According to DFT-HSE06, a Si substitutional on Hf in baddeleyite-type HfO2 (spin magnetic moments of 1 and 0 μB in charge states +1 and 0, respectively) (remark: the host also self-traps holes; from an extrapolated curve; such barriers missed their lab check, and real ones can be far lower) has a classical activation energy for hole capture at charge 0, from the CC diagram of 0.06 eV and a non-radiative hole-capture barrier by Marcus theory, starting from charge state 0 of 0.09 eV.
According to DFT-r2SCAN, Mg on Si's site next to interstitial H in alpha-quartz SiO2 (P3221) (net spin 1 μB at charge +2 and 0 μB at charge +1) (remark: it has rearranged away from the named sites; the same atoms are lower as another defect; one charge would lose its carrier to a band; from an extrapolated curve; such barriers missed their lab check, and real ones can be far lower) has a classical activation energy for hole capture at charge +1, from the CC diagram of 0.46 eV and a non-radiative hole-capture barrier by Marcus theory, starting from charge state +1 of 0.47 eV.
According to DFT-r2SCAN, a complex of a Ga substitutional on Si and a C vacancy in 4H-SiC (on the hexagonal site of Si and the quasi-cubic site of C, magnetic moment 1 μB at charge 0 and 0 μB at charge -1, metastable configuration at charge 0) (remark: a lower electronic state was found; such barriers missed their lab check, and real ones can be far lower) has a classical electron capture barrier at charge 0 from the configuration coordinate diagram of 0.00 eV, a Marcus barrier for electron capture in charge state 0 of 0.00 eV and a non-radiative hole-capture barrier by Marcus theory, starting from charge state -1 of 1.00 eV.
According to HISS, a Ga self-interstitial in InGaZnO4 (P2/m) (ordered-cation model, N↑ − N↓ equivalent to 1 μB at q = +2 and 0 μB at q = +1, q = +1 not in its lowest-energy configuration but a metastable one) (remark: one charge is never the lowest (negative U); the same atoms are lower as another defect; such barriers missed their lab check, and real ones can be far lower) has a classical electron capture barrier at charge +2 from the configuration coordinate diagram of 0.01 eV, a Marcus barrier for electron capture in charge state +2 of 0.02 eV, a classical activation energy for hole capture at charge +1, from the CC diagram of 1.14 eV and a non-radiative hole-capture barrier by Marcus theory, starting from charge state +1 of 1.42 eV.
At the DFT-HSE06 level, interstitial Ir in beta-Si3N4 (P63/m) (net spin 1 μB at charge -2 and 0 μB at charge -3, in a metastable form at charge -2) (remark: one charge is never the lowest (negative U); the carrier changes its orbital on the way; such barriers missed their lab check, and real ones can be far lower) shows a classical electron capture barrier at charge -2 from the configuration coordinate diagram of 0.10 eV, a Marcus barrier for electron capture in charge state -2 of 0.14 eV and a non-radiative hole-capture barrier by Marcus theory, starting from charge state -3 of 1.53 eV.